Calculated properties

[DFT (r2SCAN)] melt-quenched amorphous InGaZnO4 (quench rate 3 K/ps), O atom (bonded to 1 In and 2 Ga; 3.32 Å from the defect) at interstitial H (charge -1; as a hydroxyl; nearest metals Ga at 2.4 Å, Ga at 2.5 Å, Zn at 2.5 Å, Ga at 2.8 Å and In at 2.8 Å) (remark: not checked against measurements; a learned potential made the glass; the structure isn't a minimum in HSE06; metals trap two of the electrons, and in HSE06 such forms are almost never as stable as charge +1; includes a lasting rearrangement of the glass; without the cell's charged background, about 0.2 eV higher per unit of positive charge; with the core hole its sign may differ): O 1s binding energy shift in the initial-state approximation, relative to the O mean in the pristine film = -0.21 eV, initial-state O 1s core-level binding energy shift relative to the same atom in the defect-free structure = 0.06 eV